Calculated properties

r2SCAN+rVV10 predicts that an Al atom (bonded to 3 Cl, and to N of the surface) of intact adsorbed AlCl3 on a-Si<sub>3</sub>N<sub>4</sub> terminated by F (4.3 nm⁻²) and NH (4.3 nm⁻²) (coverage 0.86 × 10¹⁴ cm⁻²) (remark: one small patch, and a learned potential made the glass; the surface is metastable, as it has a lower form) has a shortest Al-Cl bond distance of 2.10 Å, a longest Al-Cl bond distance of 2.14 Å, an Al–N bond length to the surface of 1.95 Å and a vertical position with respect to the top non-H surface atom prior to adsorption of 1.0 Å.